Simulation summary

With HSE06 hybrid DFT, we obtain for Pt3Se8 (space group R-3) a lowest zone-centre optic mode frequency (negative when imaginary) of 41.90 cm⁻¹. Calculations on Y3Pt2Zn (space group #123) with r²SCAN+rVV10 yield a V/N of 21.3 Å³/atom. With DFT-LDA, we obtain for Sc2RuCo (space group P4/mmm) a lowest zone-centre optic mode frequency (negative when imaginary) of 145.7 cm⁻¹. With LAK, we obtain for CaCu2GaSi (space group #107) a D(E) averaged from about 0.2 eV below to about 0.2 eV above EF of 0.387 states/eV per atom. With PET-OMat-S (machine-learned potential), we obtain for PtNi2Si3 (space group #123) a lowest zone-centre optic mode frequency (negative when imaginary) of -44.73 cm⁻¹. With r2SCAN meta-GGA, we obtain for Nb5Mo (space group Cmmm) a D(E) averaged from about 0.2 eV below to about 0.2 eV above EF of 1.185 states/eV per atom. With GW (G0W0 from r²SCAN), we obtain for Sc3Al2N5 (space group R-3m) a computed band gap of 1.57 eV. With BEEF-vdW, we obtain for CoRhPt4Al6 (space group #139) a D(E) averaged from about 0.4 eV below to about 0.4 eV above EF of 0.400 states/eV per atom.